DFT results

## double perovskite Ca2FeWO6 (space group P21/c)
r2SCAN+U results
nearest neighbours (W–O): 1.92 Å
nearest neighbours (Fe–O): 2.06 Å
nearest neighbours (Ca–O): 2.33 Å

## orthorhombic BaCoSi2 (space group Pmmn)
r2SCAN results
width of hyperbolic range: 0.19 eV
mean interband ε2 from 800 to 2500 nm: 22

## rhombohedral Sr2Ni2Zn15 (space group R-3m)
r2SCAN results
calculated band gap: 0.00 eV

## monoclinic La8Zn2Al (space group C2/m)
r2SCAN results
nearest neighbours (La–Zn): 2.97 Å
nearest neighbours (La–Al): 3.28 Å

## rhombohedral Sc2Ni9In (space group R-3m)
r2SCAN results
electrons per atom (filled shells, In 5p): 2.5
band centre from the Fermi level (filled shells, In 5p): -4.03 eV

## monoclinic YBiHgO4 (space group C2/m)
r2SCAN results
formation energy: -1.94 eV/atom

## monoclinic SrCoWO6 (space group C2)
r2SCAN+U results
volume: 13.2 Å³/atom

## orthorhombic RbBa2PuBr8 (space group Pmmm)
r2SCAN+rVV10 results
sizes of spin moments (with spin-orbit coupling, Pu): 4.71 μB
net spin moment (with spin-orbit coupling): 4.86 μB per formula unit